DFT results

compound	symmetry	theory	result
Li<sub>2</sub>AgUBr<sub>8</sub>	P-1	r2SCAN+U	nearest-neighbour bond length d(Li–Br) 2.50 angstrom; nearest-neighbour bond length d(Ag–Br) 2.59 angstrom; nearest-neighbour bond length d(U–Br) 2.67 angstrom
Sr8As5P	I-4	r2SCAN+rVV10	nearest-neighbour bond length d(Sr–P) 3.08 angstrom; nearest-neighbour bond length d(Sr–As) 3.12 angstrom
type-d potassium trifluorocuprate(II)	-	r2SCAN meta-GGA	nearest-neighbour bond length d(Cu–F) 1.89 angstrom; nearest-neighbour bond length d(K–F) 2.84 angstrom
Mg<sub>3</sub>Zn<sub>2</sub>Ga<sub>9</sub>	Immm	r2SCAN meta-GGA	shortest Ga–Ga bond length 2.52 angstrom; nearest-neighbour bond length d(Zn–Ga) 2.64 angstrom; nearest-neighbour bond length d(Mg–Ga) 3.00 angstrom; nearest-neighbour bond length d(Mg–Zn) 3.02 angstrom
Y2CoNiGa4	Amm2	r2SCAN meta-GGA	nearest-neighbour bond length d(Co–Ga) 2.45 angstrom; nearest-neighbour bond length d(Ni–Ga) 2.46 angstrom; nearest-neighbour bond length d(Y–Ni) 2.87 angstrom; nearest-neighbour bond length d(Y–Co) 2.88 angstrom
CrRh<sub>2</sub>	P6<sub>3</sub>/mmc	r2SCAN meta-GGA	nearest-neighbour bond length d(Cr–Rh) 2.57 angstrom
Sr<sub>2</sub>ScAlTe<sub>5</sub>	Cmc2<sub>1</sub>	r2SCAN+rVV10	nearest-neighbour bond length d(Al–Te) 2.56 angstrom; nearest-neighbour bond length d(Sc–Te) 2.86 angstrom; nearest-neighbour bond length d(Sr–Te) 3.30 angstrom
GaSn<sub>4</sub>Se<sub>6</sub>	Cc	r2SCAN+rVV10	nearest-neighbour bond length d(Ga–Se) 2.37 angstrom; nearest-neighbour bond length d(Sn–Se) 2.64 angstrom
K<sub>2</sub>BiAlTe<sub>4</sub>	I-42m	r2SCAN+rVV10	nearest-neighbour bond length d(Al–Te) 2.66 angstrom; nearest-neighbour bond length d(Bi–Te) 3.03 angstrom; nearest-neighbour bond length d(K–Te) 3.54 angstrom
BaZn3(BO3)2F2	P-3	r2SCAN meta-GGA	nearest-neighbour bond length d(B–O) 1.38 angstrom; nearest-neighbour bond length d(Zn–O) 1.93 angstrom; nearest-neighbour bond length d(Zn–F) 1.98 angstrom; nearest-neighbour bond length d(Ba–F) 2.83 angstrom
Y3Si	Pnma	r2SCAN meta-GGA	nearest-neighbour bond length d(Y–Si) 2.92 angstrom
Mg2RhAu4	I4/mmm	r2SCAN meta-GGA	shortest Au–Au bond length 2.77 angstrom; nearest-neighbour bond length d(Mg–Rh) 2.77 angstrom
La<sub>4</sub>NiGe<sub>2</sub>	P2<sub>1</sub>/m	r2SCAN meta-GGA	nearest-neighbour bond length d(Ni–Ge) 2.35 angstrom; nearest-neighbour bond length d(La–Ni) 2.54 angstrom; nearest-neighbour bond length d(La–Ge) 3.11 angstrom
MnIr3Zn2	Cmmm	r2SCAN meta-GGA	nearest-neighbour bond length d(Mn–Ir) 2.57 angstrom; nearest-neighbour bond length d(Ir–Zn) 2.59 angstrom
BaVMo<sub>2</sub>O<sub>8</sub>	P-3m1	r2SCAN+U	nearest-neighbour bond length d(Mo–O) 1.76 angstrom; nearest-neighbour bond length d(V–O) 2.05 angstrom; nearest-neighbour bond length d(Ba–O) 2.80 angstrom
Pd<sub>12</sub>Pt<sub>3</sub>Ag	P4/mmm	r2SCAN meta-GGA	shortest Pd–Pd bond length 2.76 angstrom; nearest-neighbour bond length d(Pd–Pt) 2.76 angstrom; nearest-neighbour bond length d(Pd–Ag) 2.77 angstrom